{"compound": "HgVO3", "space_group": "P-1", "system": "carriers: holes", "method": "HSE", "smallest eigenvalue of the HSE06 hole effective mass tensor [m0]": 0.39, "HSE06 hole effective mass along the heaviest direction [m0]": 3.18, "assured HSE06 hole DOS effective mass [m0]": 1.22, "p-type Fermi surface complexity factor calculated with the HSE06 hybrid functional": 1.6, "assured HSE06 complexity factor for holes": 1.6, "minimum same-k energy spacing between the topmost valence band and the next near the valence band maximum in HSE06 [eV]": 1.23}
{"compound": "disilicon tritelluride", "space_group": "P6122, no. 178", "method": "HSE", "average volume per atom [Å³/atom]": 38.4}
{"compound": "In3O4P", "space_group": "P63, no. 173", "method": "r2SCAN+rVV10", "average volume per atom [Å³/atom]": 17.2}
{"compound": "CuHg2AlTe4", "space_group": "Pmn21", "system": "temperature: 300, bands: hse06, carriers: electrons, doping: 19", "method": "perturbation theory (r2SCAN)", "electronic dielectric constant supplied to AMSET": 10.9}
{"compound": "orthorhombic Gd2O5Ti", "method": "derived from displacements and Berry phases for the dielectric response (r2SCAN)", "lowest polar transverse optical phonon frequency ωTO [1/cm]": 86}
{"compound": "Al4B2Mo2Ru", "space_group": "Pmmn, no. 59", "method": "r²SCAN", "net magnetic moment μ [μ_B/atom]": 0.00}
{"compound": "CNTa3", "space_group": "R3m, no. 160", "method": "GGA-PBEsol", "heat of formation [eV/atom]": -0.83}
{"compound": "Hf6MgN8", "space_group": "Fm-3m, no. 225", "method": "r²SCAN", "calculated density [g/cm^3]": 11.33, "energy relative to competing phases [meV/atom]": 73, "total density of states (TDOS) at EF [per eV per atom]": 0.12}
{"compound": "CuK2S2Se2V", "space_group": "P-1, no. 2", "method": "HSE", "calculated band gap [eV]": 2.09}
{"compound": "GeSiS4", "space_group": "P-4m2", "method": "HSE", "calculated band gap [eV]": 2.47}
{"compound": "nickel(II) dichromate", "space_group": "P21/c, no. 14", "method": "r2SCAN+U", "bulk modulus [GPa]": 27}
{"compound": "Ac4As3", "space_group": "I-43d", "method": "r2SCAN+rVV10", "maximum atomic magnetic moment μ_max [μ_B]": 0.12, "magnetic polarization J [T]": 0.09, "absolute value of the spin polarization at EF [%]": 36}
{"compound": "InNO4", "space_group": "R-3, no. 148", "system": "carriers: electrons", "method": "HSE", "smallest HSE06-calculated vertical energy difference between the electron band and the next band near the CB edge [eV]": 1.56, "smallest vertical energy difference, up to 5 eV, between the electron band and the next band near the conduction band edge in HSE06 [eV]": 1.56, "limited electron density-of-states effective mass (HSE06) [m0]": 0.75}
{"compound": "Ni3Pt", "space_group": "P63/mmc", "system": "(20-21) surface", "method": "r²SCAN", "E_vac − EF [eV]": 4.78}
{"compound": "Mo5Re4Ti2W3", "space_group": "P4/mmm, no. 123", "method": "GGA-PBEsol", "average volume per atom [Å³/atom]": 15.1}
{"compound": "HfN4Sc3", "space_group": "Pm-3m, no. 221", "method": "r²SCAN", "modulus of rigidity [GPa]": 184, "E-modulus [GPa]": 438}
{"compound": "HfN3ScZr", "space_group": "Imm2, no. 44", "system": "spin-orbit: if heavy", "method": "the Boltzmann equation for a metal (r2SCAN, scaled by Ziman's formula, with PBEsol's spin-orbit correction)", "ρph(77 K) from Ziman's resistivity formula [μΩ cm]": 0.98}
{"compound": "Bi2InNi3YZr2", "space_group": "Imm2, no. 44", "method": "r2SCAN+rVV10", "bulk modulus [GPa]": 110}
{"compound": "WMoSeS3", "space_group": "P3m1", "system": "(0001) surface", "method": "r2SCAN+rVV10", "γ_surf [J m⁻²]": 0.19}
{"compound": "HfO4Sn", "space_group": "P21212, no. 18", "method": "r²SCAN", "calculated density [g/cm^3]": 8.29, "energy relative to competing phases [meV/atom]": 37, "atomisation energy per atom [eV/atom]": 6.30}
{"compound": "molybdic oxide", "space_group": "R3, no. 146", "method": "r²SCAN", "bulk modulus [GPa]": 34}
{"compound": "CaCo2NiO6", "space_group": "P63/m, no. 176", "method": "HSE", "calculated band gap [eV]": 2.88}
{"compound": "AgTe2", "space_group": "Pa-3, no. 205", "system": "(100)-oriented surface", "method": "r2SCAN+rVV10", "γ_surf [J m⁻²]": 0.34}
{"compound": "Cu2LiPt2", "space_group": "R-3m, no. 166", "method": "r²SCAN", "heat of formation [eV/atom]": -0.31}